compound & space group & theory & remark & result & observed \\
\hline
BaSnV2O8 & P-3 & r²SCAN & - & highest phonon frequency ω_max 981 cm⁻¹; frequency of the highest longitudinal optical (LO) mode at the Γ point 980 cm⁻¹; phonon band centre 381 cm⁻¹; first-moment Debye temperature 732 K; largest phonon band gap 275 cm⁻¹; vibrational zero-point energy 70.9 meV/atom & - \\
triclinic BaCu₂SiSeS₃ & P1, No. 1 & r²SCAN & - & highest phonon frequency ω_max 533 cm⁻¹; frequency of the highest longitudinal optical (LO) mode at the Γ point 533 cm⁻¹; phonon band centre 198 cm⁻¹; first-moment Debye temperature 380 K; largest phonon band gap 99 cm⁻¹; vibrational zero-point energy 36.9 meV/atom & - \\
monoclinic FeAsP & P2₁/c, No. 14 & r²SCAN & - & highest phonon frequency ω_max 455 cm⁻¹; frequency of the highest longitudinal optical (LO) mode at the Γ point 455 cm⁻¹; phonon band centre 281 cm⁻¹; first-moment Debye temperature 539 K; largest phonon band gap 0 cm⁻¹; vibrational zero-point energy 52.3 meV/atom & - \\
monoclinic Mg(VO)₂(PO₄)₂ & C2/m, No. 12 & r²SCAN+U & - & highest phonon frequency ω_max 1286 cm⁻¹; frequency of the highest longitudinal optical (LO) mode at the Γ point 1282 cm⁻¹; phonon band centre 497 cm⁻¹; first-moment Debye temperature 953 K; largest phonon band gap 200 cm⁻¹; vibrational zero-point energy 92.4 meV/atom & - \\
orthorhombic K₂Hf₂O₅ & Pnna, No. 52 & r²SCAN & - & highest phonon frequency ω_max 787 cm⁻¹; frequency of the highest longitudinal optical (LO) mode at the Γ point 773 cm⁻¹; phonon band centre 296 cm⁻¹; first-moment Debye temperature 568 K; largest phonon band gap 0 cm⁻¹; vibrational zero-point energy 55.0 meV/atom & - \\
rhombohedral PtS₂ & R-3m, No. 166 & r²SCAN+rVV10 & - & highest phonon frequency ω_max 365 cm⁻¹; phonon band centre 251 cm⁻¹; first-moment Debye temperature 482 K; largest phonon band gap 79 cm⁻¹; vibrational zero-point energy 46.7 meV/atom; isochoric specific heat capacity (298 K) 0.252 kJ/(kg K) & - \\
hexagonal GdCuO₂ & P6₃/mmc, No. 194 & r²SCAN & - & highest phonon frequency ω_max 726 cm⁻¹; phonon band centre 283 cm⁻¹; first-moment Debye temperature 544 K; largest phonon band gap 137 cm⁻¹; vibrational zero-point energy 52.7 meV/atom; isochoric specific heat capacity (298 K) 0.326 kJ/(kg K) & - \\
rhombohedral NiCo₃O₈ & R-3m, No. 166 & r²SCAN+U+rVV10 & - & highest phonon frequency ω_max 711 cm⁻¹; frequency of the highest longitudinal optical (LO) mode at the Γ point 711 cm⁻¹; phonon band centre 462 cm⁻¹; first-moment Debye temperature 886 K; largest phonon band gap 0 cm⁻¹; vibrational zero-point energy 85.9 meV/atom & - \\
orthorhombic MnSnSb₂O₈ & Cmmm, No. 65 & r²SCAN+U & may be too low, without LO-TO splitting & highest phonon frequency ω_max 777 cm⁻¹ & - \\
rhombohedral Y₆RhO₁₂ & R-3, No. 148 & r²SCAN & - & highest phonon frequency ω_max 660 cm⁻¹; phonon band centre 328 cm⁻¹; first-moment Debye temperature 628 K; largest phonon band gap 0 cm⁻¹; vibrational zero-point energy 60.9 meV/atom; isochoric specific heat capacity (298 K) 0.456 kJ/(kg K) & - \\
SrLaAuSe2S & Cmcm & r²SCAN+rVV10 & - & highest phonon frequency ω_max 253 cm⁻¹; frequency of the highest longitudinal optical (LO) mode at the Γ point 249 cm⁻¹; phonon band centre 123 cm⁻¹; first-moment Debye temperature 235 K; largest phonon band gap 0 cm⁻¹; vibrational zero-point energy 22.8 meV/atom & - \\
fluor-topaz (Al₂SiO₄F₂) & - & r²SCAN & - & highest phonon frequency ω_max 1052 cm⁻¹; frequency of the highest longitudinal optical (LO) mode at the Γ point 1052 cm⁻¹; phonon band centre 499 cm⁻¹; first-moment Debye temperature 958 K; largest phonon band gap 132 cm⁻¹; vibrational zero-point energy 92.8 meV/atom & - \\
orthorhombic Ba₆TeS₄ & Cmcm, No. 63 & r²SCAN+rVV10 & - & highest phonon frequency ω_max 219 cm⁻¹; phonon band centre 118 cm⁻¹; first-moment Debye temperature 227 K; largest phonon band gap 48 cm⁻¹; vibrational zero-point energy 22.0 meV/atom; isochoric specific heat capacity (298 K) 0.246 kJ/(kg K) & - \\
MnAl2AsO8 & Cmmm & r²SCAN+U & may be too low, without LO-TO splitting & highest phonon frequency ω_max 807 cm⁻¹ & - \\
B1 CdO & - & r²SCAN & may be too low, without LO-TO splitting & highest phonon frequency ω_max 478 cm⁻¹ & - \\
orthorhombic Cr₂NiB₂ & Immm, No. 71 & r²SCAN & may be too low, without LO-TO splitting & highest phonon frequency ω_max 891 cm⁻¹ & - \\
MnFe2Co3 & P4/mmm & r²SCAN & - & highest phonon frequency ω_max 329 cm⁻¹; phonon band centre 236 cm⁻¹; first-moment Debye temperature 452 K; largest phonon band gap 0 cm⁻¹; vibrational zero-point energy 43.9 meV/atom; isochoric specific heat capacity (298 K) 0.390 kJ/(kg K) & - \\
cubic Rb₂CuRhCl₆ & Fm-3m, No. 225 & r²SCAN & - & highest phonon frequency ω_max 311 cm⁻¹; phonon band centre 133 cm⁻¹; first-moment Debye temperature 255 K; largest phonon band gap 46 cm⁻¹; vibrational zero-point energy 24.7 meV/atom; isochoric specific heat capacity (298 K) 0.434 kJ/(kg K) & - \\
tetragonal GdScSi & I4/mmm, No. 139 & r²SCAN & - & highest phonon frequency ω_max 303 cm⁻¹; phonon band centre 172 cm⁻¹; first-moment Debye temperature 329 K; largest phonon band gap 0 cm⁻¹; vibrational zero-point energy 31.9 meV/atom; isochoric specific heat capacity (298 K) 0.304 kJ/(kg K) & - \\
tetragonal RbInS₂ & I4/mcm, No. 140 & r²SCAN+rVV10 & - & highest phonon frequency ω_max 340 cm⁻¹; phonon band centre 164 cm⁻¹; first-moment Debye temperature 315 K; largest phonon band gap 62 cm⁻¹; vibrational zero-point energy 30.5 meV/atom; isochoric specific heat capacity (298 K) 0.353 kJ/(kg K) & - \\
monoclinic V₂O₅ & P2₁/c, No. 14 & r²SCAN+rVV10 & - & highest phonon frequency ω_max 1094 cm⁻¹; frequency of the highest longitudinal optical (LO) mode at the Γ point 1094 cm⁻¹ & - \\
tetragonal AlN & P4₂/mnm, No. 136 & r²SCAN & - & highest phonon frequency ω_max 965 cm⁻¹; frequency of the highest longitudinal optical (LO) mode at the Γ point 965 cm⁻¹; phonon band centre 530 cm⁻¹; first-moment Debye temperature 1017 K; largest phonon band gap 0 cm⁻¹; vibrational zero-point energy 98.6 meV/atom & AlN (P63mc): Debye temperature 950 K; AlN (wurtzite, P63mc): zone-centre LO phonon 917 cm⁻¹ (E1) \\
monoclinic MnCr₂Se₄ & C2/m, No. 12 & r²SCAN & - & highest phonon frequency ω_max 286 cm⁻¹; frequency of the highest longitudinal optical (LO) mode at the Γ point 283 cm⁻¹; phonon band centre 168 cm⁻¹; first-moment Debye temperature 323 K; largest phonon band gap 9 cm⁻¹; vibrational zero-point energy 31.3 meV/atom & - \\
orthorhombic BaMgSi & Pnma, No. 62 & r²SCAN & may be too low, without LO-TO splitting & highest phonon frequency ω_max 275 cm⁻¹ & - \\